Calculated properties

* Ag_Mo in free-standing monolayer 2H-MoTe$_{2}$: HSE06 hybrid DFT (remark: such sites, shapes and spins missed their lab check) distance from the Ag atom to its nearest neighbour, Te (charge -2) 2.76 Å, Bader charge of the Ag atom (charge -2) 0.09 e